First-principles data

PBEsol run on ordered YCuGe0.5Sn0.5 in P3m1, trigonal finished: frequency of the lowest Γ-point optical mode (negative values denote imaginary frequencies) = 101.4 1/cm
SevenNet-0 (machine-learned potential) run on BaAg2BSe4 in I-42m (remark: without LO-TO splitting) finished: top zone-centre optical mode = 467 1/cm
r²SCAN run on stannite Cu2HgSnSe4, Ta replacing Sn (TaSn), 1 of 4 replaced (remark: doubtful) finished: total magnetization of the cell = 0.481 μB, maximum local spin moment = 0.216 μB
PBEsol+DMFT run on Co2CuAl3 in P4/mmm finished: maximum dynamically screened moment of a d shell in the paramagnetic state = 0.173 μB, largest equal-time local magnetic moment of any d shell = 1.317 μB, mass enhancement m*/m = 1.355
HSE06 run on Y2CuGa in Fm-3m, cubic finished: calculated Eg = 0.00 eV
PBEsol run on Fr3IrF6 in Fm-3m, cubic finished: conduction-band effective mass = 0.36 m₀
PBEsol run on Co2B in I4/mcm, tetragonal, (100) surface plane, d_slab = 4.9 Å finished: specific surface energy = 3.61 J m-2
r2SCAN+SOC run on Y3Au2Zn3 in Cmcm, orthorhombic, (110) surface plane, d_slab = 8.1 Å finished: DOS within ~0.2 eV of EF = 0.746 states/eV per atom
HSE06 run on SrZnSb2 in P4/nmm, tetragonal, Y replacing Sr (YSr), 1 of 8 replaced (remark: doubtful) finished: DOS within ~0.4 eV of EF = 0.159 states/eV per atom
r²SCAN run on Co4Ni3Pt2Cu in Cm, monoclinic finished: net spin moment = 1.07 μ_B/atom
r²SCAN run on Cs2CdGeS4 in I-4, tetragonal finished: hole conductivity effective mass (directional harmonic mean) = 1.758 m₀
r2SCAN+SOC run on UB2C in R-3m, rhombohedral finished: DOS within ~0.4 eV of EF = 0.573 states/eV per atom, maximum local spin moment = 1.852 μB, largest magnitude of the atomic orbital moment μL = 1.334 μB